First-principles data

tetragonal Dy2O2Te(101)/hexagonal WSe2(0001) by r²SCAN+rVV10 => W_sep 0.489 J m⁻², minimum distance across the interface d_min 3.11 Å, interface dipole potential -1.12 eV